Computed values

According to MACE-MPA-0 (machine-learned potential), Pd3AgCuIn in No. 156 has a lowest optical phonon frequency at Γ (imaginary shown as negative) of 73.59 1/cm.
According to SevenNet-l3i5 (machine-learned potential), NaBiZr2O6 in No. 123 has a lowest optical phonon frequency at Γ (imaginary shown as negative) of -178.0 1/cm.
According to MACE-MPA-0 (machine-learned potential), V4Ni4GaSi3 in P-43m has a lowest optical phonon frequency at Γ (imaginary shown as negative) of 128.1 1/cm.
At the r2SCAN+D4 level, beta-H2CdO2 shows a lowest optical phonon frequency at Γ (imaginary shown as negative) of 250.2 1/cm.
At the DFT-LDA level, SrScGeH in P-6m2 shows a lowest optical phonon frequency at Γ (imaginary shown as negative) of 102.7 1/cm.
According to r2SCAN meta-GGA, CdZnPbO4 in Pmma has a lowest optical phonon frequency at Γ (imaginary shown as negative) of 49.59 1/cm.
According to MACE-MPA-0 (machine-learned potential), YCuNi4 in Cmmm has a lowest optical phonon frequency at Γ (imaginary shown as negative) of 88.64 1/cm.
According to SevenNet-l3i5 (machine-learned potential), Mn2CoNi in No. 10 has a lowest optical phonon frequency at Γ (imaginary shown as negative) of 101.6 1/cm.